Relaxed structures from a DFT study of SiHCl3 adsorbed on Si-terminated CoSi2(111) precovered with 1.3 iPr-amd per nm²

They can include metastable forms and reference structures, such as a clean host or a free molecule. Learned potentials proposed many of the starting structures, and made any amorphous part.

A slab (C16Cl3Co48H35N4Si97), relaxed in rev-vdW-DF2 with the first 72 atoms held:
203
Lattice="13.1029 0 0 -6.5515 11.3475 0 0 0 30" pbc="T T F"
Si 4.368 0 6
Si 10.919 0 6
Si 1.092 1.891 6
Si 7.643 1.891 6
Si -2.184 3.783 6
Si 4.368 3.783 6
Si 1.092 5.674 6
Si 7.643 5.674 6
Si -2.184 7.565 6
Si 4.368 7.565 6
Si -5.46 9.456 6
Si 1.092 9.456 6
Co 2.184 0 6.772
Co 8.735 0 6.772
Co -1.092 1.891 6.772
Co 5.46 1.891 6.772
Co 2.184 3.783 6.772
Co 8.735 3.783 6.772
Co -1.092 5.674 6.772
Co 5.459 5.674 6.772
Co -4.368 7.565 6.772
Co 2.184 7.565 6.772
Co -1.092 9.456 6.772
Co 5.459 9.456 6.772
Si 0 0 7.544
Si 6.551 0 7.544
Si 3.276 1.891 7.544
Si 9.827 1.891 7.544
Si 0 3.783 7.544
Si 6.551 3.783 7.544
Si -3.276 5.674 7.544
Si 3.276 5.674 7.544
Si 0 7.565 7.544
Si 6.551 7.565 7.544
Si -3.276 9.456 7.544
Si 3.276 9.456 7.544
Si 2.184 0 9.088
Si 8.735 0 9.088
Si -1.092 1.891 9.088
Si 5.46 1.891 9.088
Si 2.184 3.783 9.088
Si 8.735 3.783 9.088
Si -1.092 5.674 9.088
Si 5.459 5.674 9.088
Si -4.368 7.565 9.088
Si 2.184 7.565 9.088
Si -1.092 9.456 9.088
Si 5.459 9.456 9.088
Co 0 0 9.861
Co 6.551 0 9.861
Co 3.276 1.891 9.861
Co 9.827 1.891 9.861
Co 0 3.783 9.861
Co 6.551 3.783 9.861
Co -3.276 5.674 9.861
Co 3.276 5.674 9.861
Co 0 7.565 9.861
Co 6.551 7.565 9.861
Co -3.276 9.456 9.861
Co 3.276 9.456 9.861
Si 4.368 0 10.633
Si 10.919 0 10.633
Si 1.092 1.891 10.633
Si 7.643 1.891 10.633
Si -2.184 3.783 10.633
Si 4.368 3.783 10.633
Si 1.092 5.674 10.633
Si 7.643 5.674 10.633
Si -2.184 7.565 10.633
Si 4.368 7.565 10.633
Si -5.46 9.456 10.633
Si 1.092 9.456 10.633
Si 6.555 0.006 12.182
Si 3.289 1.884 12.178
Si 9.822 1.908 12.188
Si 0 3.787 12.185
Si 6.549 3.775 12.183
Si -3.264 5.677 12.178
Si 3.269 5.657 12.191
Si 0.004 7.558 12.182
Si 6.541 7.564 12.179
Si -3.252 9.455 12.189
Si 3.272 9.457 12.181
Si 6.542 11.346 12.179
Co 10.906 0.005 12.931
Co 1.097 1.888 12.916
Co 7.648 5.671 12.916
Co 4.352 7.562 12.931
Co 1.088 9.457 12.926
Co 7.643 9.455 12.92
Co 4.392 0.009 12.971
Co 7.637 1.899 12.957
Co -2.173 3.8 12.955
Co 4.376 3.766 12.952
Co 1.083 5.668 12.957
Co -2.159 7.553 12.973
Si 8.724 0.005 13.723
Si 12.007 1.89 13.69
Si 2.187 3.768 13.71
Si 8.742 3.797 13.715
Si 5.454 5.676 13.687
Si -4.359 7.567 13.662
Si 2.17 7.56 13.723
Si -1.082 9.457 13.735
Si 5.449 9.456 13.703
Si -4.357 11.342 13.666
Si 5.468 1.896 13.789
Si -1.084 5.669 13.793
Si 1.079 1.856 15.208
Si 7.628 5.702 15.208
Si 4.324 7.58 15.241
Si 1.113 9.452 15.212
Si 7.607 9.457 15.223
Si 4.327 11.33 15.241
Si 4.391 0.018 15.288
Si 7.651 1.899 15.265
Si -2.178 3.788 15.267
Si 4.374 3.77 15.266
Si 1.096 5.662 15.266
Si -2.162 7.538 15.29
Co 8.713 7.569 15.934
Co -4.386 11.338 15.944
Co 8.694 0.004 16.043
Co 11.983 1.856 15.988
Co 2.193 3.744 16.014
Co 8.745 3.817 16.022
Co 5.43 5.702 15.985
Co 2.14 7.552 16.047
Co 5.425 9.454 16.014
Co -1.084 9.45 16.059
Co 5.486 1.923 16.171
Co -1.068 5.633 16.181
Si 0.033 3.659 16.584
Si 6.581 3.903 16.592
Si -3.295 9.451 16.604
Si 3.266 1.879 16.714
Si 9.82 1.896 16.686
Si 3.27 5.662 16.68
Si 9.815 5.691 16.716
Si 6.538 7.579 16.651
Si 3.245 9.455 16.699
Si 6.54 11.33 16.658
Si 0.006 7.63 16.784
Si 0.011 11.275 16.768
N 5.85 1.125 18.068
N -0.703 6.412 18.084
H 7.566 2.274 18.224
H 1.015 5.266 18.209
N 3.543 1.283 18.489
N -3.014 6.283 18.493
H 1.569 1.768 18.71
H 8.112 5.808 18.694
C 4.702 0.768 18.821
C -1.846 6.756 18.849
C 6.872 1.828 18.955
C 0.33 5.704 18.954
H -4.657 8.372 19.044
H 5.56 3.574 19.119
H -0.981 3.957 19.105
H -4.732 10.578 19.076
H 8.048 0.032 19.31
H 1.506 7.498 19.309
H 2.93 9.436 19.345
C 2.337 1.324 19.371
C 8.871 6.259 19.361
C -0.317 4.565 19.739
C 6.215 2.953 19.75
C 1.206 6.585 19.845
C 8.307 7.606 19.82
C 7.73 0.936 19.852
H -0.77 8.274 19.885
H -2.487 10.403 19.904
H -0.728 10.626 19.859
C -4.778 11.339 19.866
H 7.225 7.493 19.971
C -1.651 7.643 20.041
C -1.685 11.146 19.951
H 0.712 0.143 20.108
H 8.647 1.494 20.105
H 2.9 3.289 20.133
H 0.471 3.908 20.129
H 2.131 6.027 20.064
H 6.998 3.6 20.166
H 9.409 4.304 20.163
H -2.523 8.283 20.188
C 2.597 2.303 20.517
C 9.101 5.296 20.526
H 5.623 2.565 20.595
H -0.897 4.933 20.601
Si 3.484 9.436 20.718
H 7.244 0.656 20.797
H 0.745 6.85 20.806
H -4.368 7.953 20.772
H -4.281 10.97 20.774
H 4.821 0.285 20.94
H -1.497 7.066 20.968
Cl 4.628 7.761 21.014
Cl 4.628 11.111 21.013
H 1.677 2.419 21.11
H 8.165 5.191 21.096
H 3.379 1.935 21.197
H -3.237 5.672 21.221
Cl 1.971 9.436 22.121

A slab (C16Cl3Co48H35N4Si97), relaxed in rev-vdW-DF2 with the first 72 atoms held:
203
Lattice="13.1029 0 0 -6.5515 11.3475 0 0 0 30" pbc="T T F"
Si 4.368 0 6
Si 10.919 0 6
Si 1.092 1.891 6
Si 7.643 1.891 6
Si -2.184 3.783 6
Si 4.368 3.783 6
Si 1.092 5.674 6
Si 7.643 5.674 6
Si -2.184 7.565 6
Si 4.368 7.565 6
Si -5.46 9.456 6
Si 1.092 9.456 6
Co 2.184 0 6.772
Co 8.735 0 6.772
Co -1.092 1.891 6.772
Co 5.46 1.891 6.772
Co 2.184 3.783 6.772
Co 8.735 3.783 6.772
Co -1.092 5.674 6.772
Co 5.459 5.674 6.772
Co -4.368 7.565 6.772
Co 2.184 7.565 6.772
Co -1.092 9.456 6.772
Co 5.459 9.456 6.772
Si 0 0 7.544
Si 6.551 0 7.544
Si 3.276 1.891 7.544
Si 9.827 1.891 7.544
Si 0 3.783 7.544
Si 6.551 3.783 7.544
Si -3.276 5.674 7.544
Si 3.276 5.674 7.544
Si 0 7.565 7.544
Si 6.551 7.565 7.544
Si -3.276 9.456 7.544
Si 3.276 9.456 7.544
Si 2.184 0 9.088
Si 8.735 0 9.088
Si -1.092 1.891 9.088
Si 5.46 1.891 9.088
Si 2.184 3.783 9.088
Si 8.735 3.783 9.088
Si -1.092 5.674 9.088
Si 5.459 5.674 9.088
Si -4.368 7.565 9.088
Si 2.184 7.565 9.088
Si -1.092 9.456 9.088
Si 5.459 9.456 9.088
Co 0 0 9.861
Co 6.551 0 9.861
Co 3.276 1.891 9.861
Co 9.827 1.891 9.861
Co 0 3.783 9.861
Co 6.551 3.783 9.861
Co -3.276 5.674 9.861
Co 3.276 5.674 9.861
Co 0 7.565 9.861
Co 6.551 7.565 9.861
Co -3.276 9.456 9.861
Co 3.276 9.456 9.861
Si 4.368 0 10.633
Si 10.919 0 10.633
Si 1.092 1.891 10.633
Si 7.643 1.891 10.633
Si -2.184 3.783 10.633
Si 4.368 3.783 10.633
Si 1.092 5.674 10.633
Si 7.643 5.674 10.633
Si -2.184 7.565 10.633
Si 4.368 7.565 10.633
Si -5.46 9.456 10.633
Si 1.092 9.456 10.633
Si 13.098 0.006 12.171
Si 3.242 1.886 12.185
Si 9.829 1.896 12.176
Si 0.014 3.809 12.185
Si 6.546 3.778 12.176
Si 9.838 5.649 12.185
Si 3.272 5.678 12.17
Si 0.002 7.572 12.176
Si 6.517 7.561 12.186
Si -3.282 9.454 12.176
Si 3.288 9.483 12.185
Si 0.011 11.321 12.185
Co 7.64 1.884 12.917
Co 4.357 3.778 12.924
Co 7.643 5.671 12.918
Co -2.187 7.561 12.915
Co 7.631 9.454 12.924
Co -2.185 11.345 12.92
Co 10.933 0.041 12.972
Co 1.049 1.898 12.976
Co -2.159 3.754 12.969
Co 1.109 5.716 12.971
Co 4.323 7.571 12.978
Co 1.117 9.428 12.974
Si 8.737 0.003 13.701
Si 5.452 1.883 13.689
Si 2.183 3.792 13.678
Si 8.733 3.775 13.691
Si -1.089 5.678 13.691
Si 5.451 5.668 13.673
Si 8.727 7.559 13.685
Si -1.094 9.451 13.695
Si 5.457 9.466 13.676
Si -4.377 11.343 13.676
Si -1.088 1.897 13.837
Si 2.187 7.572 13.84
Si 7.611 1.883 15.207
Si 4.376 3.756 15.239
Si 7.645 5.659 15.222
Si -2.217 7.561 15.204
Si 7.65 9.431 15.239
Si -2.183 11.334 15.225
Si 10.96 0.05 15.287
Si 1.055 1.861 15.304
Si 10.923 3.756 15.278
Si 1.137 5.724 15.285
Si 4.326 7.532 15.308
Si 1.095 9.431 15.286
Co 5.461 5.649 15.948
Co 5.46 9.437 15.948
Co 5.456 1.869 15.999
Co 2.189 3.766 15.952
Co 8.736 3.771 15.992
Co -1.095 5.664 15.982
Co 8.732 7.544 15.993
Co -1.093 9.447 15.997
Co -4.37 11.324 15.953
Co 2.179 11.335 15.997
Co 12.001 1.895 16.395
Co 2.173 7.562 16.412
Si 3.275 1.863 16.64
Si 9.704 1.874 16.636
Si 0.071 3.859 16.59
Si -0.124 7.546 16.629
Si 6.552 7.536 16.634
Si 3.345 9.53 16.605
Si 6.54 0.005 16.681
Si 6.562 3.765 16.654
Si 9.82 5.676 16.658
Si -3.27 9.44 16.66
Si 6.574 11.279 16.749
Si 3.306 5.603 16.759
H -2.115 3.752 18.221
H 1.099 9.37 18.246
N -1.102 1.985 18.439
H 4.422 3.935 18.369
H -5.463 9.595 18.376
N 2.187 7.647 18.458
N 3.353 5.658 18.57
N -6.523 11.325 18.559
C -1.763 3.163 19.082
C 1.469 8.789 19.105
C -0.522 1.046 19.178
C 4.058 4.526 19.229
C 2.798 6.722 19.192
C -5.846 10.186 19.229
H 2.279 3.293 19.348
H 0.117 4.259 19.272
H -0.354 7.599 19.328
H 5.439 9.011 19.306
H 3.265 10.013 19.33
H 9.518 1.993 19.41
H 5.903 5.658 19.429
H 2.512 0.013 19.505
C -0.815 4.103 19.84
C 10.064 2.829 19.876
H 9.397 3.705 19.854
H -1.301 5.085 19.937
C 0.202 8.379 19.874
C 2.346 9.776 19.888
C 3.126 3.577 19.99
C 5.319 4.923 20.004
Cl -3.727 6.776 20.038
C 6.293 9.243 19.96
H -0.461 9.256 19.951
C -4.603 10.579 20.036
H 1.786 10.719 19.997
H 5.949 4.029 20.137
H -3.944 9.702 20.122
H 3.683 2.66 20.24
H 6.813 8.298 20.179
C -0.4 1.153 20.677
C 2.958 6.847 20.686
H -0.555 3.752 20.848
H 0.555 1.639 20.931
H 10.245 2.578 20.931
H 2.732 3.994 20.929
H 3.903 7.369 20.906
H 0.394 8.01 20.892
H 2.626 9.429 20.892
H 5.913 9.643 20.912
H 5.112 5.334 21.001
H 12.694 0.167 21.145
H 11.897 1.742 21.112
H 2.146 7.411 21.141
H -4.834 10.93 21.052
H 3 5.867 21.164
Si -3.677 7.032 22.064
H -3.273 8.415 22.39
Cl 7.565 6.674 22.848
Cl -2.337 5.732 22.909

A slab (C16Cl3Co48H35N4Si97), relaxed in rev-vdW-DF2 with the first 72 atoms held:
203
Lattice="13.1029 0 0 -6.5515 11.3475 0 0 0 30" pbc="T T F"
Si 4.368 0 6
Si 10.919 0 6
Si 1.092 1.891 6
Si 7.643 1.891 6
Si -2.184 3.783 6
Si 4.368 3.783 6
Si 1.092 5.674 6
Si 7.643 5.674 6
Si -2.184 7.565 6
Si 4.368 7.565 6
Si -5.46 9.456 6
Si 1.092 9.456 6
Co 2.184 0 6.772
Co 8.735 0 6.772
Co -1.092 1.891 6.772
Co 5.46 1.891 6.772
Co 2.184 3.783 6.772
Co 8.735 3.783 6.772
Co -1.092 5.674 6.772
Co 5.459 5.674 6.772
Co -4.368 7.565 6.772
Co 2.184 7.565 6.772
Co -1.092 9.456 6.772
Co 5.459 9.456 6.772
Si 0 0 7.544
Si 6.551 0 7.544
Si 3.276 1.891 7.544
Si 9.827 1.891 7.544
Si 0 3.783 7.544
Si 6.551 3.783 7.544
Si -3.276 5.674 7.544
Si 3.276 5.674 7.544
Si 0 7.565 7.544
Si 6.551 7.565 7.544
Si -3.276 9.456 7.544
Si 3.276 9.456 7.544
Si 2.184 0 9.088
Si 8.735 0 9.088
Si -1.092 1.891 9.088
Si 5.46 1.891 9.088
Si 2.184 3.783 9.088
Si 8.735 3.783 9.088
Si -1.092 5.674 9.088
Si 5.459 5.674 9.088
Si -4.368 7.565 9.088
Si 2.184 7.565 9.088
Si -1.092 9.456 9.088
Si 5.459 9.456 9.088
Co 0 0 9.861
Co 6.551 0 9.861
Co 3.276 1.891 9.861
Co 9.827 1.891 9.861
Co 0 3.783 9.861
Co 6.551 3.783 9.861
Co -3.276 5.674 9.861
Co 3.276 5.674 9.861
Co 0 7.565 9.861
Co 6.551 7.565 9.861
Co -3.276 9.456 9.861
Co 3.276 9.456 9.861
Si 4.368 0 10.633
Si 10.919 0 10.633
Si 1.092 1.891 10.633
Si 7.643 1.891 10.633
Si -2.184 3.783 10.633
Si 4.368 3.783 10.633
Si 1.092 5.674 10.633
Si 7.643 5.674 10.633
Si -2.184 7.565 10.633
Si 4.368 7.565 10.633
Si -5.46 9.456 10.633
Si 1.092 9.456 10.633
Si 3.272 1.9 12.181
Si 9.823 1.884 12.177
Si 0.005 3.778 12.183
Si 6.537 3.802 12.189
Si 3.27 5.67 12.181
Si 9.821 5.676 12.183
Si -0.007 7.553 12.19
Si 6.561 7.566 12.181
Si -3.276 9.45 12.181
Si 3.272 9.451 12.181
Si -6.528 11.345 12.188
Si -0.002 11.341 12.181
Co 4.358 0.001 12.923
Co 7.637 1.893 12.922
Co 10.915 3.775 12.91
Co 4.373 7.557 12.923
Co 1.087 9.448 12.932
Co 4.373 11.343 12.922
Co 1.105 1.906 12.959
Co 4.347 3.796 12.976
Co 1.097 5.66 12.951
Co 7.649 5.692 12.96
Co -2.198 7.562 12.951
Co -5.437 9.446 12.975
Si 2.192 0.013 13.733
Si -1.088 1.884 13.691
Si 5.454 1.899 13.677
Si 8.727 3.782 13.691
Si -1.098 5.663 13.694
Si 5.466 5.687 13.733
Si 2.186 7.558 13.709
Si -1.099 9.455 13.708
Si 5.469 9.454 13.675
Si 2.181 11.341 13.702
Si 2.179 3.784 13.797
Si -4.363 7.562 13.797
Si 4.387 0.021 15.218
Si 7.639 1.867 15.227
Si 10.896 3.743 15.19
Si 4.375 7.592 15.219
Si 1.088 9.449 15.24
Si 4.35 11.33 15.226
Si 1.103 1.903 15.279
Si 4.337 3.8 15.294
Si 1.097 5.676 15.255
Si 7.648 5.689 15.279
Si -2.184 7.571 15.255
Si -5.428 9.44 15.292
Co 2.206 0.012 16.05
Co 5.459 1.893 15.953
Co 11.99 1.861 15.993
Co 8.72 3.749 15.991
Co -1.099 5.662 15.985
Co 5.457 5.698 16.05
Co 2.193 7.545 16.023
Co -1.113 9.455 16.022
Co 5.462 9.456 15.951
Co 2.176 11.334 16.015
Co 2.141 3.795 16.191
Co -4.333 7.536 16.189
Si 0.002 0.001 16.646
Si -0.119 3.748 16.604
Si 6.552 3.785 16.645
Si 9.856 5.554 16.608
Si 0.002 7.569 16.644
Si 9.821 1.874 16.687
Si 3.336 5.739 16.748
Si 6.553 7.57 16.75
Si -3.25 9.543 16.745
Si 3.276 9.451 16.66
Si -0.005 11.345 16.661
Si 3.282 1.894 16.755
N 2.66 4.557 18.068
N -3.936 8.377 18.067
H 0.836 5.519 18.224
H -2.19 7.28 18.234
N 3.696 2.492 18.521
N 6.861 8.225 18.513
H 4.235 0.55 18.829
C 3.576 3.765 18.813
H 4.915 7.698 18.817
C 8.018 8.768 18.808
H 6.38 1.986 18.981
C 1.564 5.134 18.958
C -2.887 7.726 18.963
H 5.074 10.286 18.989
H 0.655 3.155 19.17
H 8.949 5.963 19.191
H 2.547 7.063 19.271
H -1.708 9.546 19.256
C 4.301 1.474 19.434
C 5.676 8.225 19.424
H 5.468 4.176 19.7
H 4.321 5.521 19.749
H -3.957 10.31 19.738
H -5.701 10.602 19.7
C 5.771 1.641 19.828
C 0.889 4.042 19.781
C 1.951 6.33 19.835
C -3.497 6.605 19.797
C -2.047 8.67 19.83
C 5.072 9.572 19.825
C -4.931 9.833 19.85
C 4.412 4.441 19.855
H 6.158 0.654 20.128
Cl 9.225 3.004 20.077
H 1.019 6.84 20.13
H -1.14 8.122 20.134
H 4.022 9.402 20.108
H -0.062 4.426 20.183
H -2.691 5.972 20.2
H 2.353 1.192 20.381
H 6.419 6.4 20.37
H 1.513 3.727 20.633
H 9.027 6.997 20.648
C 3.407 1.313 20.666
H 5.909 2.322 20.68
C 5.991 7.371 20.655
H -2.56 8.991 20.748
H 5.578 10.021 20.691
H 2.474 6.042 20.759
H 4.134 4.159 20.885
H -5.023 9.449 20.879
H 3.727 0.426 21.235
H 5.066 7.2 21.226
H 3.488 2.179 21.339
H 6.699 7.88 21.326
Cl 11.907 1.572 21.452
Si 9.889 1.886 21.641
Cl 8.913 0.086 21.675
H 9.641 2.583 22.92

A slab (C16Cl3Co48H35N4Si97), relaxed in rev-vdW-DF2 with the first 72 atoms held:
203
Lattice="13.1029 0 0 -6.5515 11.3475 0 0 0 30" pbc="T T F"
Si 4.368 0 6
Si 10.919 0 6
Si 1.092 1.891 6
Si 7.643 1.891 6
Si -2.184 3.783 6
Si 4.368 3.783 6
Si 1.092 5.674 6
Si 7.643 5.674 6
Si -2.184 7.565 6
Si 4.368 7.565 6
Si -5.46 9.456 6
Si 1.092 9.456 6
Co 2.184 0 6.772
Co 8.735 0 6.772
Co -1.092 1.891 6.772
Co 5.46 1.891 6.772
Co 2.184 3.783 6.772
Co 8.735 3.783 6.772
Co -1.092 5.674 6.772
Co 5.459 5.674 6.772
Co -4.368 7.565 6.772
Co 2.184 7.565 6.772
Co -1.092 9.456 6.772
Co 5.459 9.456 6.772
Si 0 0 7.544
Si 6.551 0 7.544
Si 3.276 1.891 7.544
Si 9.827 1.891 7.544
Si 0 3.783 7.544
Si 6.551 3.783 7.544
Si -3.276 5.674 7.544
Si 3.276 5.674 7.544
Si 0 7.565 7.544
Si 6.551 7.565 7.544
Si -3.276 9.456 7.544
Si 3.276 9.456 7.544
Si 2.184 0 9.088
Si 8.735 0 9.088
Si -1.092 1.891 9.088
Si 5.46 1.891 9.088
Si 2.184 3.783 9.088
Si 8.735 3.783 9.088
Si -1.092 5.674 9.088
Si 5.459 5.674 9.088
Si -4.368 7.565 9.088
Si 2.184 7.565 9.088
Si -1.092 9.456 9.088
Si 5.459 9.456 9.088
Co 0 0 9.861
Co 6.551 0 9.861
Co 3.276 1.891 9.861
Co 9.827 1.891 9.861
Co 0 3.783 9.861
Co 6.551 3.783 9.861
Co -3.276 5.674 9.861
Co 3.276 5.674 9.861
Co 0 7.565 9.861
Co 6.551 7.565 9.861
Co -3.276 9.456 9.861
Co 3.276 9.456 9.861
Si 4.368 0 10.633
Si 10.919 0 10.633
Si 1.092 1.891 10.633
Si 7.643 1.891 10.633
Si -2.184 3.783 10.633
Si 4.368 3.783 10.633
Si 1.092 5.674 10.633
Si 7.643 5.674 10.633
Si -2.184 7.565 10.633
Si 4.368 7.565 10.633
Si -5.46 9.456 10.633
Si 1.092 9.456 10.633
Si 13.097 0.006 12.171
Si 3.242 1.887 12.186
Si 9.828 1.897 12.176
Si 0.014 3.81 12.184
Si 6.544 3.779 12.176
Si 9.837 5.65 12.185
Si 3.272 5.679 12.17
Si 0.002 7.572 12.175
Si 6.516 7.561 12.186
Si -3.283 9.454 12.176
Si 3.288 9.483 12.185
Si 0.009 11.322 12.185
Co 7.638 1.885 12.916
Co 4.356 3.779 12.925
Co 7.641 5.672 12.917
Co -2.187 7.561 12.915
Co 7.63 9.455 12.924
Co -2.186 11.346 12.92
Co 10.933 0.042 12.972
Co 1.048 1.899 12.977
Co -2.159 3.754 12.968
Co 1.109 5.716 12.971
Co 4.323 7.573 12.978
Co 1.116 9.428 12.973
Si 8.736 0.004 13.699
Si 5.45 1.884 13.69
Si 2.182 3.793 13.678
Si 8.732 3.776 13.69
Si -1.09 5.678 13.692
Si 5.449 5.669 13.675
Si 8.726 7.559 13.684
Si -1.095 9.451 13.694
Si 5.456 9.467 13.679
Si -4.378 11.343 13.676
Si -1.089 1.897 13.837
Si 2.187 7.572 13.84
Si 7.608 1.884 15.206
Si 4.374 3.758 15.24
Si 7.642 5.661 15.221
Si -2.218 7.563 15.204
Si 7.648 9.432 15.239
Si -2.184 11.334 15.225
Si 10.959 0.05 15.286
Si 1.052 1.861 15.306
Si 10.923 3.757 15.277
Si 1.136 5.724 15.285
Si 4.326 7.535 15.309
Si 1.093 9.432 15.284
Co 5.454 1.871 15.999
Co 2.186 3.767 15.952
Co 8.733 3.772 15.989
Co -1.095 5.664 15.984
Co 5.459 5.651 15.951
Co 8.73 7.545 15.99
Co -1.095 9.448 15.996
Co 5.459 9.441 15.952
Co -4.371 11.324 15.954
Co 2.177 11.336 15.993
Co 11.998 1.897 16.396
Co 2.171 7.565 16.409
Si 3.273 1.863 16.638
Si 9.703 1.875 16.628
Si 0.07 3.861 16.596
Si 9.819 5.676 16.65
Si -0.125 7.547 16.629
Si 6.551 7.538 16.637
Si 3.344 9.533 16.604
Si 6.539 0.006 16.68
Si 6.56 3.767 16.657
Si -3.272 9.44 16.661
Si 3.303 5.605 16.758
Si 6.574 11.282 16.755
H -2.152 3.74 18.221
H 1.1 9.379 18.238
N -1.098 1.999 18.44
H 4.391 3.925 18.371
H -5.485 9.589 18.395
N 2.181 7.652 18.454
N 3.338 5.657 18.569
N -6.509 11.344 18.567
C -1.794 3.156 19.082
C 1.466 8.798 19.099
C -0.507 1.067 19.181
C 4.024 4.516 19.23
C 2.784 6.723 19.19
C -5.857 10.192 19.244
H 2.229 3.304 19.325
H 0.053 4.302 19.324
H -0.359 7.612 19.329
H 5.416 9.037 19.301
H 3.261 10.026 19.318
H 9.52 1.927 19.371
H 5.877 5.63 19.456
H -4.004 11.295 19.506
H 9.338 3.626 19.835
C 10.034 2.773 19.855
C -0.892 4.126 19.861
H -1.405 5.099 19.925
Cl 9.1 6.665 19.936
C 0.198 8.395 19.868
H -0.465 9.272 19.939
C 2.346 9.783 19.881
C 3.073 3.574 19.977
C 5.281 4.896 20.02
C 6.253 9.281 19.974
H 1.783 10.723 19.999
C -4.607 10.556 20.054
H 3.615 2.648 20.228
H 5.9 3.994 20.151
H 6.757 8.341 20.242
H -3.991 9.652 20.18
C -0.368 1.193 20.677
C 2.937 6.844 20.685
H 0.576 1.709 20.911
H 10.213 2.507 20.908
H -0.657 3.793 20.881
H 2.676 3.991 20.915
H 3.889 7.351 20.911
H 0.386 8.036 20.89
H 2.633 9.431 20.88
H 5.846 9.715 20.899
H 5.068 5.301 21.018
H 11.918 1.765 21.117
H 2.131 7.421 21.136
H -4.831 10.947 21.056
H 12.761 0.214 21.159
H 2.96 5.863 21.162
Si 9.301 6.488 21.96
H 9.805 5.145 22.312
Cl -2.487 7.904 22.643
Cl 7.483 6.777 22.866
